Simulation summary

MgZnO2 (R3m), (11-20) surface, 8.1 Å film; r2SCAN+rVV10; ionization potential: 5.61 eV
indium aluminum oxide InAlO₃ (C2/m); DFT (PBE); mean electronic relative permittivity: 3.700; long-wavelength refractive index (mean over directions): 1.924
aluminum indium gallium nitride Al₂InGaN₄ (Cm); PET-OMAD-S (machine-learned potential); highest zone-centre vibration of the computed cell: 707.4 cm⁻¹; energy of mixing from In3GaN4 and Al3GaN4 in the Cm structure: 43.97 meV/atom
zirconium tin telluride ZrSnTe (P4/nmm), Zrᵢ⁰ center, 24-atom host supercell; DFT (PBE); density of states within about 0.4 eV of the Fermi level: 0.520 states/eV per atom